Compound, System, Functional, Substitution energy [eV]
infinite-layer CuCaO2, "W at the Ca position, 1 in 8", HSE06, 4.0